{"compound": "PuBi2", "space_group": "Cmcm", "method": "r2SCAN+rVV10", "mean Bader basin volume V_Bader of Pu [Å3]": 24.0, "mean Bader basin volume V_Bader of Bi [Å3]": 32.3}
{"compound": "FeSO4", "space_group": "Pnma", "method": "r2SCAN+U", "iron 3d occupation number per atom": 6.2, "occupied Fe 3d band center relative to the valence band maximum [eV]": -3.13, "sulfur 3p occupation number per atom": 1.2, "occupied S 3p band center relative to the valence band maximum [eV]": -7.80, "oxygen 2p occupation number per atom": 5.0, "occupied O 2p band center relative to the valence band maximum [eV]": -4.58}